Simulation summary

According to r2SCAN meta-GGA, Ni2FeTl (P4/nmm, #129) has an E_f of 0.15 eV atom⁻¹.
At the r2SCAN meta-GGA level, Ni2Pt3 (P-1, #2) shows an E_f of -0.08 eV atom⁻¹.